Ca2Cu2Si(010) surface (C2/c), 11.0 Å thick film by HISS → vacuum work function 3.16 eV